formula & symmetry & theory & remark & net magnetic moment μ [Bohr magnetons per atom] \\
\hline
Al5Mo7N14 & Cmcm & DFT-PBEsol & - & 0.00 \\
Bi$_{5}$Hf$_{2}$Ta$_{15}$Nb$_{2}$O$_{54}$ & P1 & r2SCANh & - & 0.00 \\
Co$_{6}$Zn$_{2}$N & Fm-3m & DFT-r2SCAN & the magnetic order is undecided & 0.00 \\
Pb3TiO5 & P21 & DFT-r2SCAN & - & 0.00 \\